Computed values

Calculations on C on Si's site near the interface of nitrided SiO2 on the polar faces of 4H-SiC (2.7 Å into the amorphous SiO2 from interface 2, the C face, (000-1), of 4H-SiC against nitrided SiO2, at a site bonded to 4 O) with HISS (remark: one site in one model; shallow levels aren't counted) yield a stable charge across the gap of 4H-SiC of 0.00 e.